1. K2NiF4-type calcium orthogermanate, under biaxial strain of +0.75% in the (100) plane: HSE unit-cell parameter c 11.81 Å, volumetric mass density 4.363 g/cm3, mean distance to the closest neighbouring atom 1.995 Å, shortest Ca–neighbor distance in the first coordination shell 2.289 Å, first-shell Ca bond distance (max.) 2.649 Å, out-of-plane strain ε⊥ for the (100) orientation -0.480 %; vs measured: unstrained Ca2GeO4 (K2NiF4 type, I4/mmm): a = 3.7, c = 11.88 Å (298 K, X-ray powder diffraction), density 4.42 g/cm³ (298 K, X-ray density, X-ray powder diffraction)
2. Ag4PdCa5 (P4/mmm), uniaxial strain ε = +1% along [100]: r²SCAN unit-cell parameter c 18.28 Å, volumetric mass density 5.028 g/cm3, mean distance to the closest neighbouring atom 3.151 Å, shortest Pd–neighbor distance in the first coordination shell 3.080 Å, first-shell Pd bond distance (max.) 3.080 Å, mean ε_trans -0.334 %
3. Rb3NbO4 (I-42m), +4.5% biaxial strain in the (100) plane: HSE unit-cell parameter c 11.63 Å, volumetric mass density 3.373 g/cm3, mean distance to the closest neighbouring atom 2.220 Å, shortest Rb–neighbor distance in the first coordination shell 2.795 Å, first-shell Rb bond distance (max.) 2.902 Å, out-of-plane strain ε⊥ for the (100) orientation -5.358 %
4. Ba3As2Sb (P-62m), under biaxial strain of -2.4% in the (10-10) plane: HSE unit-cell parameter c 6.473 Å, volumetric mass density 5.049 g/cm3, mean distance to the closest neighbouring atom 3.000 Å, shortest As–neighbor distance in the first coordination shell 2.561 Å, first-shell As bond distance (max.) 2.561 Å, out-of-plane strain ε⊥ for the (10-10) orientation 2.178 %
5. TaNb3Mo3Al (R3), +1.5% biaxial strain in the (11-20) plane: r²SCAN unit-cell parameter c 9.005 Å, volumetric mass density 9.414 g/cm3, mean distance to the closest neighbouring atom 2.631 Å, shortest Mo–neighbor distance in the first coordination shell 2.549 Å, first-shell Mo bond distance (max.) 3.211 Å, out-of-plane strain ε⊥ for the (11-20) orientation -1.314 %
6. PtTe2 (P-3m1), +1% biaxial strain in the (0001) plane: r²SCAN (remark: doubtful) unit-cell parameter c 5.387 Å; vs measured: unstrained PtTe2 (CdI2 type, P-3m1): a = 4.018, c = 5.212 Å
7. Ta5Mn4Co (P4/mmm): r²SCAN (remark: doubtful: two programs disagree under PBEsol) unit-cell parameter c 15.25 Å
8. BiSn3Cu4Ba2 (P-4m2), under biaxial strain of -1% in the (100) plane: r²SCAN unit-cell parameter c 10.77 Å, volumetric mass density 7.623 g/cm3, mean distance to the closest neighbouring atom 2.837 Å, shortest Ba–neighbor distance in the first coordination shell 3.461 Å, first-shell Ba bond distance (max.) 3.837 Å, out-of-plane strain ε⊥ for the (100) orientation 0.934 %
9. Al3In3P5Sb (P3m1), under biaxial strain of +3% in the (10-10) plane: r²SCAN unit-cell parameter c 20.84 Å, volumetric mass density 3.845 g/cm3, mean distance to the closest neighbouring atom 2.494 Å, shortest Al–neighbor distance in the first coordination shell 2.399 Å, first-shell Al bond distance (max.) 2.719 Å, out-of-plane strain ε⊥ for the (10-10) orientation -2.061 %
10. RuBaPF (P4/nmm), uniaxial strain ε = +2% along [100]: r²SCAN unit-cell parameter c 9.298 Å, volumetric mass density 6.098 g/cm3, mean distance to the closest neighbouring atom 2.467 Å, shortest F–neighbor distance in the first coordination shell 2.609 Å, first-shell F bond distance (max.) 2.907 Å, mean ε_trans -0.647 %
11. TaFeLaBaO6 (I-4), uniaxial strain ε = -2.4% along [100]: GGA-PBEsol unit-cell parameter c 8.223 Å, volumetric mass density 7.900 g/cm3, mean distance to the closest neighbouring atom 2.114 Å, shortest O–neighbor distance in the first coordination shell 1.985 Å, first-shell O bond distance (max.) 2.115 Å, mean ε_trans 0.773 %
12. Li8Pt (I4/mmm): r²SCAN unit-cell parameter c 4.066 Å, volumetric mass density 2.731 g/cm3, first-shell Pt bond distance (max.) 2.735 Å
13. Ti4VIn3 (I4/mmm), +1% uniaxial strain along [100]: r²SCAN unit-cell parameter c 13.47 Å, volumetric mass density 6.795 g/cm3, mean distance to the closest neighbouring atom 2.806 Å, shortest Ti–neighbor distance in the first coordination shell 2.786 Å, first-shell Ti bond distance (max.) 3.263 Å, mean ε_trans -0.365 %
14. CaAuAg3 (I4mm): r²SCAN (remark: doubtful: two programs disagree under PBEsol) unit-cell parameter c 13.17 Å
15. Rb3RhO4 (I4/mmm), -3% uniaxial strain along [100]: r²SCAN unit-cell parameter c 7.384 Å, volumetric mass density 4.521 g/cm3, mean distance to the closest neighbouring atom 2.235 Å, shortest O–neighbor distance in the first coordination shell 1.851 Å, first-shell O bond distance (max.) 1.851 Å, mean ε_trans 1.059 %
16. MoNiCuAl (P4mm): GGA-PBEsol (remark: doubtful) unit-cell parameter c 6.861 Å
17. AgSr5 (P4/mmm), under biaxial strain of +2% in the (100) plane: r²SCAN unit-cell parameter c 17.02 Å, volumetric mass density 3.143 g/cm3, mean distance to the closest neighbouring atom 3.761 Å, shortest Sr–neighbor distance in the first coordination shell 3.460 Å, first-shell Sr bond distance (max.) 4.430 Å, out-of-plane strain ε⊥ for the (100) orientation -0.674 %
18. BiSF (P3m1): r2SCAN+D3(BJ) (remark: doubtful) unit-cell parameter c 4.332 Å
19. ordered Ta0.5Nb0.5Mo4 (P4/m), under biaxial strain of -1% in the (100) plane: r²SCAN unit-cell parameter c 3.143 Å, volumetric mass density 10.86 g/cm3, mean distance to the closest neighbouring atom 2.714 Å, shortest Ta–neighbor distance in the first coordination shell 2.750 Å, first-shell Ta bond distance (max.) 2.780 Å, out-of-plane strain ε⊥ for the (100) orientation 0.908 %
20. hexagonal gadolinium oxide, under biaxial strain of +1% in the (10-10) plane: GGA-PBEsol unit-cell parameter c 5.893 Å, volumetric mass density 8.605 g/cm3, mean distance to the closest neighbouring atom 2.291 Å, shortest O–neighbor distance in the first coordination shell 2.229 Å, first-shell O bond distance (max.) 2.617 Å, out-of-plane strain ε⊥ for the (10-10) orientation -1.150 %; vs measured: unstrained Gd2O3 (cubic D5_3, Ia-3): density 7.407 g/cm³
21. CaO4 (P2/m): r2SCAN+D3(BJ) (remark: doubtful: two programs disagree under rev-vdW-DF2) unit-cell parameter c 6.050 Å
22. Ta2TiSiC4 (P3m1), -1% biaxial strain in the (10-10) plane: r²SCAN unit-cell parameter c 10.66 Å, volumetric mass density 7.913 g/cm3, mean distance to the closest neighbouring atom 1.987 Å, shortest Si–neighbor distance in the first coordination shell 1.888 Å, first-shell Si bond distance (max.) 1.991 Å, out-of-plane strain ε⊥ for the (10-10) orientation 0.968 %
23. Ga5InP2Sb4 (P3m1), at 1 gigapascals: r²SCAN unit-cell parameter c 20.89 Å, shortest In–neighbor distance in the first coordination shell 2.719 Å, first-shell In bond distance (max.) 2.789 Å
24. GaInCdGeN4 (I-4), uniaxial strain ε = -1% along [100]: HSE unit-cell parameter c 9.040 Å, volumetric mass density 6.737 g/cm3, mean distance to the closest neighbouring atom 1.958 Å, shortest N–neighbor distance in the first coordination shell 1.861 Å, first-shell N bond distance (max.) 2.247 Å, mean ε_trans 0.403 %